Computed values

- CaYCuTe3 (space group P21/m, #11), (010) surface plane, 6.3 Å thick layer: PBEsol E_vac − E_VBM 4.11 eV
- MgSn5Te6 (space group C2/m, #12), (010) surface plane, 13.2 Å thick layer: r2SCAN E_vac − E_VBM 4.67 eV
- In2GaPSb2 (space group I-4m2), (100) surface, 4.4 Å film: HSE06 E_vac − E_VBM 5.07 eV
- Mg2Cd3Se2Te3 (space group Imm2, #44), (010) surface plane, 6.7 Å thick layer: PBEsol E_vac − E_VBM 5.46 eV
- ScInAl2N4 (space group C2/m, #12), (010) surface plane, 6.1 Å thick layer: TM E_vac − E_VBM 4.28 eV
- LiSeAsS (space group Cm, #8), (010) surface plane, 7.9 Å thick layer: r2SCAN E_vac − E_VBM 5.55 eV
- Sc3AsTe3 (space group P21/m), (010) surface, 3.9 Å film: HSE06 (remark: doubtful: this k-mesh is coarse for a metal) E_vac − E_VBM 5.66 eV
- BaSe2S (space group P-421m, #113), (100) surface plane, 3.5 Å thick layer: PBEsol+D3(BJ) E_vac − E_VBM 4.16 eV
- MgHgI2 (space group R-3m, #166), (11-20) surface plane, 8.2 Å thick layer: sX-LDA (remark: doubtful: the cells may differ in a second way, such as a distortion that only some of them made, so their differences needn't come from the stated change) E_vac − E_VBM 5.38 eV
- HgGeSe (space group Pmn21, #31), (100) surface plane, 7.8 Å thick layer: PBEsol+D3(BJ) E_vac − E_VBM 4.66 eV
- SrZrPdTe3 (space group P21/m, #11), (010) surface plane, 8.2 Å thick layer: BEEF-vdW E_vac − E_VBM 4.63 eV
- RbGaP (space group C2/m), (010) surface, 7.9 Å film: N12-SX E_vac − E_VBM 2.41 eV
- InGa5TeSe5 (space group Cm), sheet, 2 layers: HSE06+D3 (remark: doubtful) E_vac − E_VBM 5.80 eV
- Cs2RbI3 (space group Immm), (100) surface, 8.0 Å film: PBEsol E_vac − E_VBM 5.02 eV
- InGa2AlS6 (space group C2/c, #15), (001) surface plane, 6.2 Å thick layer: PBEsol E_vac − E_VBM 6.37 eV
- stishovite (SiO2) (space group P42/mnm), (100) surface, 4.2 Å film: LDA E_vac − E_VBM 9.20 eV; vs measured: SiO2 (amorphous): ionisation energy 9.4 eV